Computed values

| Formula | Case | Functional | Remark | Result |
|---|---|---|---|---|
| methylated amorphous SiO2 (a model of SiOCH), with 2.8 Si-CH3 and 1.4 OH per nm² | reaction [C2H3O2]* + CoCp(CO)2 → [C2H3O2]Co(C5H5)(CO)* + CO (CoCp(CO)2 = dicarbonyl(cyclopentadienyl)cobalt) at a full inhibitor layer of acetic acid (bound by AcOH + OH* → C2H3O2* + H2O; 0.7 per nm²), 1.45 nm² cell | r2SCAN+rVV10 | one patch of a glass that a learned potential made; the slab may have a lower form | Bader charge on the reacting O atom in the transition state -1.22 e; Bader charge on the reacting Co atom in the transition state 0.83 e; Bader charge on the reacting C atom in the transition state 1.04 e |
| TiN(111) with θ(O) = 1 at the next N sites and θ(H) = 1/3 on top of the O | reaction O-H* + Ru(cymene)(chd) → O-Ru(chd)(cymene·H)* (Ru(cymene)(chd) = (1,3-cyclohexadiene)(p-cymene)ruthenium), 0.93 nm² supercell | optB88-vdW//r2SCAN+rVV10 | r2SCAN+rVV10 missed its lab check on barriers; crowded by its periodic images; from a constrained structure, not a true saddle | E_a from the adsorbed state 1.20 eV |
| amorphous MoO3 with 4.1 × 10¹⁴ OH/cm² (model of Mo native oxide) | full inhibitor layer of bis(dimethylamino)dimethylsilane (bound by SiMe2(NMe2)2 + H* → SiC4H12N* + C2H7N), surface cell area 1.46 nm², 2.0 molecules nm⁻² | HSE06-D3(BJ)//r2SCAN+rVV10 | r2SCAN+rVV10 missed its lab check on layers' densities and losses; one patch of a glass that a learned potential made; this layer may not form | mean ΔE_r per molecule -1.17 eV |
| bare C54-TiSi2(001) | HfCl4 adsorbed on a full inhibitor layer of pyridine (bound by pyridine → C5H4N* + H*; 3.8 per nm²), less one molecule per cell,, 1.57 nm² cell | transition-state theory on optB88-vdW//r2SCAN+rVV10 | not checked against measurements; the slab has a lower form; with estimated vibrations | Arrhenius desorption activation energy of the intact molecule at 250 °C 1.82 eV; log10 of the rate constant for non-dissociative desorption in s⁻¹ at 150 °C -4.1; log10 of the rate constant for non-dissociative desorption in s⁻¹ at 250 °C 0.1; log10 of the rate constant for non-dissociative desorption in s⁻¹ at 350 °C 2.9 |
| NH2- and H-passivated Si(100)-(2×1) with one of each on every dimer and the NH2 groups lined up on a single side of the row | reaction Si-H* + MoOCl4 → Si-Cl* + MoHOCl3, 1.18 nm² supercell | HSE06-D3(BJ)//r2SCAN+rVV10 | r2SCAN+rVV10 missed its lab check on barriers; an electron probably moves on adsorption; its electronic state is in doubt | E_a from the adsorbed state 1.00 eV |
| amorphous HfO2 with 6.7 OH per nm², carrying the product of O-H* + RuCpEt(CO)2 → O-RuEt(CO)2* + CpH | reaction RuEt(CO)2* + H2 → RuH(CO)2* + C2H6, 1.19 nm² supercell | r2SCAN+rVV10 | not checked against measurements; one patch of a glass that a learned potential made; the precursor's own reaction is doubtful | apparent barrier (transition state vs. separated reactants) 0.42 eV; highest barrier measured from an on-path minimum 0.29 eV; reaction energy with the products still adsorbed, referenced to the separated reactants -0.71 eV; reaction energy between isolated reactants and isolated products -0.74 eV |
| distorted bare cubic TaN(100) surface | reaction Ta(NMe2)5 → Ta(NMe2)4* + NMe2* (Ta(NMe2)5 = pentakis(dimethylamido)tantalum) at a full inhibitor layer of aniline (bound by aniline → C6H6N* + ½ H2; 3.9 per nm²), 1.54 nm² supercell, gas pressure 10 Pa | transition-state theory on optB88-vdW//r2SCAN+rVV10 | not checked against measurements; a structure isn't fully relaxed; from a constrained structure, not a true saddle; its electronic state is in doubt; the final products' energy is unknown; the ideal slab's distortion is peculiar to this cell; with estimated vibrations | log₁₀ of the net reaction rate per surface site (s⁻¹) at 150 °C, side reactions ignored -74.5; log₁₀ of the net reaction rate per surface site (s⁻¹) at 250 °C, side reactions ignored -61.3; log₁₀ of the net reaction rate per surface site (s⁻¹) at 350 °C, side reactions ignored -52.4 |
| (0001) surface of β-Si3N4 with 6.0 OH and 6.0 NH groups per square nanometre | reaction N-H* + Mo(PhEt)2 → N-Mo(PhEt)(PhEt·H)* (Mo(PhEt)2 = bis(ethylbenzene)molybdenum), 1.50 nm² supercell, gas pressure 10 Pa | transition-state theory on rev-vdW-DF2//r2SCAN+rVV10 | this method missed its lab check on sticking probabilities; a lower path may exist; a structure isn't fully relaxed; its electronic state is in doubt; the slab has a lower form; with estimated vibrations | base-10 logarithm of the unimolecular rate constant from the adsorbed state in s⁻¹ at 250 °C -34.7 |